At the DD-RSH-CAM level, Pb(Ag) (3-fold site) in Ag2VAsO6 [P-1] (1 in 8) (remark: doubtful) shows a calculated widest band gap in the vicinity of the Fermi level of 2.770 eV.

At the PBEsol level, S(Se) in FrAu3Se2 [P-3m1] (1 in 12) shows a calculated widest band gap in the vicinity of the Fermi level of 1.633 eV and a calculated E_gap (HOMO-LUMO) of 1.633 eV.

According to HSE12, bromellite (BeO) has a calculated widest band gap in the vicinity of the Fermi level of 10.17 eV and a calculated E_gap (HOMO-LUMO) of 10.17 eV. When it is measured, the band gap is 10.5 eV (wurtzite, approximate value).

At the HSEsol level, Au(Y) in 2H-YCuO2 (1 in 8) (remark: doubtful) shows a calculated widest band gap in the vicinity of the Fermi level of 1.850 eV. Experiment gives undoped YCuO2 (phase not stated) an optical gap of 3.5 eV.